Simulation summary

Task: estimate the r2SCAN result for AgAl₇ (112̄0) (R3̄m) (film 5.7 angstroms in thickness) (remark: doubtful).
Answer: density of states within about 0.2 eV of the Fermi level 0.416 states/eV per atom

Q: What does v2-sregTM give for ScCrS₃ (R3̄)?
A: The largest spin moment on one atom is 2.859 μB.

Task: estimate the PBEsol result for the Ti_Pd× defect in TiPdPb (F4̄3m) (24-site supercell) (remark: doubtful: the moment doesn't fit the electron count, so bands are partly filled on this k-mesh).
Answer: net spin moment of the cell 3.432 μB and largest spin moment on one atom 1.028 μB

Task: estimate the TM result for Hf₄TaMo₃Nb₄ (I4mm) (remark: doubtful: it includes the strain energy of another functional's geometry).
Answer: energy of mixing from HfTaNb and HfMoNb in the P4/nmm structure 9.741 meV/atom

Task: estimate the PBEsol result for the V_Al× defect in Al₂S₂Se (I4₁md) (40-site supercell).
Answer: net spin moment of the cell 1 μB and largest spin moment on one atom 0.284 μB

Task: estimate the MACE-MPA-0 (machine-learned potential) result for the (11-20) surface of La2GaTe (R-3m) (4.3 Å film).
Answer: surface energy 0.72 J/m²

Task: estimate the r²SCAN+rVV10+SOC result for HfMoN (110) (P4/nmm) (film 9.0 angstroms in thickness).
Answer: surface energy 2.47 J/m²

Q: What does PBEsol give for Mn₃Ga₄ (R3̄m)?
A: The bulk modulus is 122 GPa.

Task: estimate the r2SCAN result for Ba₂AuO₂Br (112̄0) (R3̄m) (film 8.6 angstroms in thickness).
Answer: ionization energy 3.60 eV

Task: estimate the PBEsol result for CaBiSbO₆ (P312).
Answer: hole mass (harmonic mean over directions) 3.431 m_e and energy of mixing from CaBi2O6 and CaSb2O6 in the P-31m structure 4.241 meV/atom

Task: estimate the r2SCAN result for Zn substituting for In in Pd7In (Fm-3m) (1 in 4).
Answer: substitution energy 0.60 eV

Task: estimate the r2SCAN result for the (10-10) surface of YbAuIn (P-62m) (20.2 Å film) (remark: doubtful).
Answer: density of states within about 0.2 eV of the Fermi level 1.766 states/eV per atom

Task: estimate the PET-OMat-S (machine-learned potential) result for the (110) surface of Au3Sn2Ge2 (C2/m) (11.3 Å film).
Answer: surface energy 0.36 J/m²

Q: What does HSE06 give for CsScMnBr₆ (112̄0) (P312) (film 10.2 angstroms in thickness)?
A: The magnetic moment is 0.56 μB per atom.

Q: What does HSE06 give for the W_Co defect in delafossite PdCoO₂ (R3̄m) (doped with 25% tungsten)?
A: The density of states within about 0.4 eV of the Fermi level is 0.346 states/eV per atom.

Q: What does HSE06 give for Cs₂SeCl₆ (110) (Fm3̄m) (film 7.3 angstroms in thickness)?
A: The electron affinity is 3.40 eV.